Hf1 P2 Sc1 Ti2 [P4mm] by HSE06 => mean density of states in a window of roughly ±0.4 eV centred on E_F 0.408 states/eV per atom, max. Γ phonon freq. (computed cell) 409.1 cm⁻¹, enthalpy of mixing ΔH_mix from the P4/nmm end members ScTiP and HfTiP -6.802 meV/atom
Mo3 Nb1 Ta2 [P4/mmm] by LDA (VWN) => mean density of states in a window of roughly ±0.4 eV centred on E_F 0.727 states/eV per atom
Al6 Cu2 Pt3 Rh1 [I4mm], (001)-plane biaxial strain: -1% by N12 => mean density of states in a window of roughly ±0.4 eV centred on E_F 0.337 states/eV per atom, ΔE vs. the undeformed cell 1.954 meV/atom, mean biaxial stress (tension positive) -1.671 GPa
GeS (germanium monosulfide) [P21/m] by LDA => mean density of states in a window of roughly ±0.4 eV centred on E_F 0.089 states/eV per atom, max. Γ phonon freq. (computed cell) 418.5 cm⁻¹
Al6 Ta1 Ti4 W1 [C2/m] by r²SCAN => mean density of states in a window of roughly ±0.4 eV centred on E_F 0.623 states/eV per atom
Pt2 S2 Se1 Te1 [P1] by rVV10 => mean density of states in a window of roughly ±0.4 eV centred on E_F 0.283 states/eV per atom
Ag3 Au1 V1 [Cmcm] by PBEsol (remark: not the ground state; doubtful) => mean density of states in a window of roughly ±0.4 eV centred on E_F 0.713 states/eV per atom, G_Hill 39.81 GPa, Hill-averaged Young's modulus 109.6 GPa, max. Γ phonon freq. (computed cell) 230.8 cm⁻¹, enthalpy of mixing ΔH_mix from the I4/mmm end members VAu4 and VAg4 22.06 meV/atom, Poisson's ratio ν_H in the Hill approximation 0.376
Au1 Cu3 [R-3m] by r2SCAN+D4 => mean density of states in a window of roughly ±0.4 eV centred on E_F 0.257 states/eV per atom